Task: estimate the r2SCAN result for Hf5C4N (space group R-3m) (+1.2% biaxial strain in the (0001) plane).
Answer: electronic density of states near the Fermi level (within about 0.2 eV) 0.136 states/eV per atom, strain energy per atom 5.960 meV atom⁻¹ and direction-averaged in-plane stress σ_ip (positive for tension) 6.665 GPa